Ti4N4At3Br (Fmm2) (on the lattice of Hf4N4At3Br) was studied in r2SCAN+D3(BJ) (remark: without LO-TO splitting), where its maximum zone-center phonon frequency (no LO-TO splitting) equals 683 1/cm.
Within hybrid DFT (HSE06), V2CuRuNi2Ga2 (C222) is found to have a minimum optical phonon frequency ω_min at the Γ point (imaginary modes negative) of 84.76 1/cm.
Within HISS, Ni3Pb (Pm-3m) (on the lattice of Pt3Pb) is found to have a mean density of states in a window of roughly ±0.2 eV centred on EF of 0.211 states/eV per atom, a spin polarisation in the vicinity of the Fermi level of 46.58 % and a largest single-site spin moment (m_max) of 0.782 Bohr magnetons.
Within PET-OMat-S (machine-learned potential), CdCu2GeS2Te2 (Fmm2) is found to have a ΔEf of -0.26 eV per atom.
Within PET-MAD-S 1.6 (machine-learned potential), WCaF6 (P312) is found to have a ΔEf of -3.09 eV per atom.
W2GaCuO6 (R3) was studied in MS0, where its mean density of states in a window of roughly ±0.2 eV centred on EF equals 0.513 states/eV per atom.
In5N2P2As (Imm2) was studied in DFT-LDA, where its V/N equals 21.0 Å^3/atom.
Within r2SCAN+SOC, FeBe3 (P4/mmm) (+0.8% uniaxial strain along [110]) (remark: not the ground state) is found to have a mean density of states in a window of roughly ±0.4 eV centred on EF of 0.391 states/eV per atom, a largest single-site spin moment (m_max) of 1.619 Bohr magnetons and a largest orbital moment magnitude on any atom of 0.026 Bohr magnetons.
Within DFT (r2SCAN), B2AsN (P-4m2) (at 2 GPa) is found to have a V/N of 9.5 Å^3/atom.
Ga2Cs2Br3Cl3 (P1) was studied in DFT (PBEsol), where its direction-averaged optical dielectric constant equals 2.929 and its long-wavelength refractive index n∞ averaged over polarisation directions equals 1.711.
Measurements on Rb2O (Fm-3m) find a formation enthalpy of -1.14 eV/atom (marked doubtful in source). Within SCAN+rVV10, antifluorite rubidium monoxide is found to have a ΔEf of -1.16 eV per atom.
PbHg3S3Te (Pmn21) was studied in PET-OMat-S+D3(BJ) (machine-learned potential), where its ΔEf equals -0.24 eV per atom.
TcBa2H7 (Cm) was studied in vdW-DF-cx, where its V/N equals 13.9 Å^3/atom.
Within MACE-MPA-0+D3(BJ) (machine-learned potential), In5P3SO2 (Pmm2) is found to have a V/N of 24.3 Å^3/atom.
MoSnO4 (P213) was studied in DFT (PBEsol), where its hole conductivity effective mass (directional harmonic mean) equals 2.839 m_e, its Hill shear modulus equals 15.68 GPa, its Young's modulus (Voigt–Reuss–Hill average) equals 37.14 GPa, its elastic constant C11 equals 40.67 GPa and its elastic constant C12 equals 9.09 GPa.
CrAl3Ga (R-3m) was studied in hybrid DFT (HSE06), where its ΔEf equals 0.11 eV per atom.
Within optB88-vdW, HfNbW2C4 (Cmmm) is found to have a V/N of 11.1 Å^3/atom.
AsVO4 (I41/amd) was studied in PET-OMAD-S (machine-learned potential), where its V/N equals 11.9 Å^3/atom.
PbHf2Sr3O9 (P-3m1) was studied in SevenNet-l3i5 (machine-learned potential), where its ΔEf equals -2.79 eV per atom.
Within PET-OMat-S (machine-learned potential), Ni2LaCaAs2 (P-3m1) is found to have an elastic constant C44 of 35.65 GPa, a Hill-averaged Poisson ratio of 0.299, a polycrystalline longitudinal sound velocity of 4.567 km/s, a transverse wave speed cT in a polycrystalline solid of 2.447 km/s and a Debye temperature ΘD from the average sound velocity of 299.0 K.
Al3Ni5 (Im-3m) was studied in hybrid DFT (HSE06) (remark: without LO-TO splitting), where its maximum zone-center phonon frequency (no LO-TO splitting) equals 368 1/cm.
Within DFT-LDA, BaAlSb2O8 (P-3m1) is found to have a V/N of 15.9 Å^3/atom.
Fe2BaSb2 (I4/mmm) was studied in PBEsol+DMFT (remark: not the ground state), where its largest paramagnetic-state d-shell local moment at long times equals 1.757 Bohr magnetons, its largest instantaneous d-shell magnetic moment equals 2.295 Bohr magnetons and its mass enhancement m*/m equals 3.732.
Within WC, SnCuNi2 (I4/mmm) (+2% biaxial strain in the (001) plane, other dimensions held) is found to have a calculated band gap of 0.00 eV.